Q: What does DFT-PBEsol give for VNi5 (Cmmm, #65)?
A: The energy of formation is -0.18 eV/atom.

Task: estimate the PBEsol+D3(BJ) result for Ba2Au3Ge (Pmm2, #25) (remark: doubtful: it relaxed to a cell whose proportions differ from the given one's by over 8%).
Answer: energy of formation -0.64 eV/atom

Q: What does WC give for Ta2TiMoP4 (Pmm2, #25) (remark: doubtful: it includes the strain energy of another functional's geometry)?
A: The energy of formation is -0.98 eV/atom.

Task: estimate the DFT-HSE06 result for HfTaNbCu (F-43m).
Answer: energy of formation 0.16 eV/atom